First-principles data

compound & space group & case & theory & remark & result \\
\hline
rhombohedral Hf2CN & R-3m, rhombohedral & (10-10) surface, 5.5 Å thick & LDA & - & average nearest-neighbour interatomic distance 2.058 Å; slab thickness between the outermost nuclei 4.212 Å; minimum nearest-neighbour distance 2.008 Å \\
NaMnSb & P4/nmm & (100) surface, 10.8 Å film & PBEsol & not the ground state & average nearest-neighbour interatomic distance 2.790 Å; slab thickness between the outermost nuclei 8.749 Å; minimum nearest-neighbour distance 2.575 Å \\
orthorhombic Al2CuNi & Imm2, orthorhombic & (100) surface, 6.9 Å thick & PBEsol & - & average nearest-neighbour interatomic distance 2.421 Å; slab thickness between the outermost nuclei 5.619 Å; minimum nearest-neighbour distance 2.370 Å \\
CsCl-type AlRu & - & (110) surface, 4.2 Å thick & r2SCAN & - & average nearest-neighbour interatomic distance 2.542 Å; slab thickness between the outermost nuclei 2.099 Å; minimum nearest-neighbour distance 2.542 Å \\
Al4Ta3NbTe16 & - & sheet & PBEsol & - & average nearest-neighbour interatomic distance 2.757 Å; out-of-plane distance between the outermost atoms 3.512 Å; a 13.78 Å; lattice constant b 14.33 Å; mean Nb–neighbor distance (6 nearest neighbors) 2.787 Å; mean Ta–neighbor distance (6 nearest neighbors) 2.779 Å \\
hexagonal ZnTe & P63mc, hexagonal & (10-10) surface, 7.4 Å thick & PBEsol & - & average nearest-neighbour interatomic distance 2.548 Å; slab thickness between the outermost nuclei 6.709 Å; minimum nearest-neighbour distance 2.489 Å \\
beta-tin-type InSb & I-4m2, tetragonal & (100) surface, 14.9 Å thick & PBE & - & average nearest-neighbour interatomic distance 3.046 Å; slab thickness between the outermost nuclei 12.30 Å; minimum nearest-neighbour distance 3.021 Å \\
delta-WN & P-6m2 & (11-20) surface, 10.0 Å film & PBEsol & - & average nearest-neighbour interatomic distance 2.136 Å; slab thickness between the outermost nuclei 8.398 Å; minimum nearest-neighbour distance 2.091 Å \\